Computed values

Crystal  Symmetry  Case  Method  Remark  Result
Ga₄ZnIr₃Ca₂  P-4m2, No. 115  neutral interstitial carbon, periodic cell with 30 atoms  LDA  -  density of electronic states g(E) within roughly 0.4 eV on either side of the Fermi level 0.453 states/eV per atom
Ti6ZnTe2  P-62m  -  HSE06  -  density of electronic states g(E) within roughly 0.4 eV on either side of the Fermi level 0.511 states/eV per atom
GaCuAg  P-6m2, No. 187  -  optPBE-vdW  -  density of electronic states g(E) within roughly 0.4 eV on either side of the Fermi level 0.295 states/eV per atom
Al₂Pd₄YCa  P-6m2, No. 187  -  OFR2  -  density of electronic states g(E) within roughly 0.4 eV on either side of the Fermi level 0.497 states/eV per atom
Ti3Ir2Ge3  P-62m  neutral Ti-on-Ir antisite, 24-atom cell  HSE06  doubtful: the average over energy may be far from the value at the Fermi level itself, and can even change the other way  density of electronic states g(E) within roughly 0.4 eV on either side of the Fermi level 0.426 states/eV per atom
φ-Al₁₀Mn₃  -  rhenium-on-manganese substitution, site fraction 1/6  AM05  -  density of electronic states g(E) within roughly 0.4 eV on either side of the Fermi level 0.521 states/eV per atom; near-EF spin polarization 8.80 %; net spin magnetic moment per cell 4.192 μ_B; maximum local spin moment 1.195 μ_B
Pt₇Sc  Fm-3m, No. 225  -  HISS  -  density of electronic states g(E) within roughly 0.4 eV on either side of the Fermi level 0.691 states/eV per atom
MAX-phase GaTi₂C  -  platinum-on-titanium substitution, site fraction 1/16  r2SCAN  -  density of electronic states g(E) within roughly 0.4 eV on either side of the Fermi level 0.435 states/eV per atom